With transition-state theory on rev-vdW-DF2//r2SCAN+rVV10, we obtain for bis(acetylacetonato)dicarbonylruthenium adsorbed on a full inhibitor layer of (dimethylamino)trimethylsilane (bound by SiMe3(NMe2) + H* → SiC3H9* + C2H7N; 2.8 per nm²), less one molecule per cell, on amorphous SiO₂ with 4.1×10¹⁴ OH/cm² (supercell area of 1.45 nm²) (remark: not checked against measurements; crowded by its periodic images; one patch of a glass that a learned potential made; the slab has a lower form; with estimated vibrations) a log10(k_des/s⁻¹) for molecular desorption at 150 °C of 12.6.

Calculations on Mo(CO)6 adsorbed on a full inhibitor layer of 2,2,6,6-tetramethyl-3,5-heptanedione (enol) (bound by Hthd + NH2* → C11H19O2* + NH3; 1.7 per nm²) on amorphous Si3N4 with 4.3 NH2 and 4.3 NH per nm² (1.16 nm² cell) with transition-state theory on HSE06-D3(BJ)//r2SCAN+rVV10 (remark: not checked against measurements; one patch of a glass that a learned potential made; the slab has a lower form; with estimated vibrations) yield a log10(k_des/s⁻¹) for molecular desorption at 150 °C of 12.4.